Simulation summary

1. cubic RbMnCl3: PBEsol frontier d-band width W 2.33 eV, largest hopping integral in the frontier d bands 0.319 eV, spread of the on-site energies of the frontier d orbitals 0.67 eV
2. alpha-Fe2O3 (R-3c): PBEsol frontier d-band width W 3.52 eV, largest hopping integral in the frontier d bands 0.411 eV, spread of the on-site energies of the frontier d orbitals 1.43 eV
3. MoF3 (#65), bands: r2scan: r2SCAN frontier d-band width W 1.74 eV, largest hopping integral in the frontier d bands 0.238 eV, spread of the on-site energies of the frontier d orbitals 0.05 eV
4. TiHCl2 (#12), bands: r2scan: r2SCAN frontier d-band width W 4.29 eV, largest hopping integral in the frontier d bands 1.328 eV, spread of the on-site energies of the frontier d orbitals 1.99 eV
5. NiWO4 (#13), bands: r2scan: r2SCAN frontier d-band width W 1.08 eV, largest hopping integral in the frontier d bands 0.125 eV, spread of the on-site energies of the frontier d orbitals 0.01 eV
6. Cs2VBr6 (#139), bands: r2scan: r2SCAN frontier d-band width W 0.32 eV, largest hopping integral in the frontier d bands 0.035 eV, spread of the on-site energies of the frontier d orbitals 0.02 eV
7. KNa2FeF6 (#225), bands: r2scan: r2SCAN frontier d-band width W 2.65 eV, largest hopping integral in the frontier d bands 0.021 eV, spread of the on-site energies of the frontier d orbitals 2.52 eV
8. K2NaMnF6 (#139): PBEsol frontier d-band width W 1.37 eV, largest hopping integral in the frontier d bands 0.024 eV, spread of the on-site energies of the frontier d orbitals 1.23 eV
9. Cs2TlVF6 (#225), bands: r2scan: r2SCAN frontier d-band width W 0.08 eV, largest hopping integral in the frontier d bands 0.008 eV, spread of the on-site energies of the frontier d orbitals 0.00 eV
10. β-Cu2P2O7: PBEsol frontier d-band width W 2.45 eV, largest hopping integral in the frontier d bands 0.303 eV, spread of the on-site energies of the frontier d orbitals 1.28 eV
11. Sr2ZrNbO6 (#14), bands: r2scan: r2SCAN frontier d-band width W 1.70 eV, largest hopping integral in the frontier d bands 0.201 eV, number of dimensions spanned by the strong hopping paths 3, spread of the on-site energies of the frontier d orbitals 0.11 eV
12. Ba3Mn2O8 (#166): PBEsol frontier d-band width W 0.55 eV, largest hopping integral in the frontier d bands 0.059 eV, spread of the on-site energies of the frontier d orbitals 0.00 eV